DFT results

Calculations on MgY2SnO6 (P-6m2) with DFT (r2SCAN) yield a hole conductivity effective mass (directional harmonic mean) of 1.832 mₑ.
Calculations on Ti2Au2AlIn (P-4m2) with MS1 yield a hole conductivity effective mass (directional harmonic mean) of 1.313 mₑ.
With r2SCAN-L, we obtain for NaInSbH (P63mc, #186) a hole conductivity effective mass (directional harmonic mean) of 0.208 mₑ.
Calculations on CdZn5Se4Te2 (P31m) (+1.6% biaxial strain in the (0001) plane, other dimensions held) with DFT (PBEsol) yield a hole conductivity effective mass (directional harmonic mean) of 0.212 mₑ, a strain energy Es of 4.738 meV per atom and an average in-plane stress (σxx + σyy)/2 (tensile > 0) of 2.008 GPa.